Computed values

Crystal; Space group; Method; Volume [Å3/atom]
Li2NiF5; C2/m; r2SCAN+U; 10.5